Computed values

r2SCAN meta-GGA run on Al5P3Sb2 (1 0 0) surface in No. 44, 4.1 Å thick film finished: ionisation energy = 5.89 eV
r2SCAN meta-GGA run on chalcopyrite copper gallium diselenide in No. 122, Zn substitutional on Cu, 1 of 10 replaced finished: ΔE_sub = 0.55 eV
r²SCAN+D4 run on BiCa2KO5 in No. 71 finished: volume = 15.3 Å^3/atom
PBEsol+DMFT run on LaCoGeN in P4/nmm finished: maximum PM-phase persistent d-shell moment = 0.160 μ_B, max. instantaneous d moment = 1.399 μ_B, quasiparticle mass renormalisation = 1.287
DFT (PBEsol) run on AlAs6Ga6InSb2 in No. 6 finished: alloy formation enthalpy from the R3m parent compounds Ga3AlAs3Sb and Ga3InAs3Sb = -1.675 meV atom⁻¹
r2SCAN meta-GGA run on CoPd2Sc4Zn in No. 166, neutral Sc vacancy (next to 3 Co, 4 Pd, 6 Sc and 1 Zn), supercell size: 32 atoms, reference: pure elements finished: formation energy E_f = 1.51 eV
BEEF-vdW run on Fe3Co5Ni2 in Cm, Ru substituting for Fe (site 1 of 3), 1 in 9 finished: electronic DOS in a window of about ±0.4 eV centered on the Fermi energy = 1.158 states/eV per atom, spin polarisation in the vicinity of the Fermi level = -37.85 %, total magnetization of the cell = 46.79 μ_B, maximum spin magnetic moment on a single atom = 2.493 μ_B
vdW-DF-cx run on Sc2Bi2Sb2Te9 in Cm (remark: doubtful: it includes the strain energy of another functional's geometry) finished: ΔE_f = -0.53 eV per atom
rev-vdW-DF2 run on CGe10SiSn4 in No. 1 (remark: doubtful: it includes the strain energy of another functional's geometry) finished: alloy formation enthalpy from the Cm parent compounds Sn2Ge5Si and Sn2Ge5C = 8.523 meV atom⁻¹
r2SCAN meta-GGA run on Cr4Ni (0 1 0) surface in No. 69, 7.7 Å thick film finished: electronic DOS in a window of about ±0.2 eV centered on the Fermi energy = 1.071 states/eV per atom
r2SCAN meta-GGA run on chalcopyrite silver thiogallate in No. 122, Ru substitutional on Ga, 1 of 10 replaced finished: total magnetization of the cell = 1 μ_B, maximum spin magnetic moment on a single atom = 0.610 μ_B
HSEsol run on Mn12Ti in No. 12, neutral Mn vacancy (12-fold site), cell size N_atoms = 26 finished: electronic DOS in a window of about ±0.4 eV centered on the Fermi energy = 0.814 states/eV per atom
vdW-DF3-opt2 run on Au3Cu2Pd3 (1 0 0) surface in No. 71, 3.9 Å thick film finished: work function φ = 5.36 eV
rMS-RPBEl run on InRh3 in No. 59 finished: electronic DOS in a window of about ±0.2 eV centered on the Fermi energy = 0.968 states/eV per atom
PET-OMAD-S (machine-learned potential) run on Li2InGaTe4 in I-4, neutral Li-on-In antisite, 40-atom cell, from the pure elements finished: formation energy E_f = 0.76 eV
HSEsol run on CuFe2Ge2 in No. 51 finished: electronic DOS in a window of about ±0.4 eV centered on the Fermi energy = 0.287 states/eV per atom, spin polarisation in the vicinity of the Fermi level = -18.55 %, maximum spin magnetic moment on a single atom = 2.709 μ_B